{"compound": "low-density amorphous InGaZnO4 (5.53 g/cm³)", "system": "O atom (bonded to 1 In, 1 Ga and 1 Zn; 2.91 Å from the defect) at an O vacancy (charge 0; the missing O was bonded to 2 Ga and 2 Zn; nearest metals Ga at 1.2 Å, Zn at 1.8 Å, Zn at 1.9 Å, Ga at 2.6 Å and Ga at 2.9 Å)", "method": "DFT (r2SCAN)", "remark": "not checked against measurements; a learned potential made the glass; with the core hole its sign may differ", "initial-state oxygen 1s core-electron binding energy minus its mean value in the film without defects [eV]": -0.64, "initial-state O 1s core-level binding energy shift relative to the same atom in the defect-free structure [eV]": 0.16}
{"compound": "amorphous indium gallium zinc oxide with an atomic ratio of In:Ga:Zn = 10:1:1", "system": "O atom (bonded to 3 In and 1 Zn; 3.51 Å from the defect) at interstitial H (charge -1; as H on metal; nearest metals In at 1.7 Å, In at 2.2 Å, Zn at 2.3 Å, Zn at 3.4 Å and In at 3.5 Å)", "method": "DFT (r2SCAN)", "remark": "not checked against measurements; a learned potential made the glass; usually not the lowest form at this charge; includes a lasting rearrangement of the glass; without the cell's charged background, about 0.2 eV higher per unit of positive charge; with the core hole its sign may differ", "initial-state oxygen 1s core-electron binding energy minus its mean value in the film without defects [eV]": 0.16, "initial-state O 1s core-level binding energy shift relative to the same atom in the defect-free structure [eV]": -0.15}
{"compound": "amorphous indium gallium zinc oxide with an atomic ratio of In:Ga:Zn = 1:2:1", "system": "O atom (bonded to 1 In, 1 Ga and 1 Zn; 2.85 Å from the defect) at interstitial H (charge -1; as H on metal; nearest metals Ga at 1.7 Å, Zn at 1.7 Å, Ga at 2.5 Å, Zn at 2.7 Å and Ga at 3.0 Å)", "method": "DFT (r2SCAN)", "remark": "not checked against measurements; a learned potential made the glass; usually not the lowest form at this charge; includes a lasting rearrangement of the glass; without the cell's charged background, about 0.2 eV higher per unit of positive charge; with the core hole its sign may differ", "initial-state oxygen 1s core-electron binding energy minus its mean value in the film without defects [eV]": -0.49, "initial-state O 1s core-level binding energy shift relative to the same atom in the defect-free structure [eV]": 0.21}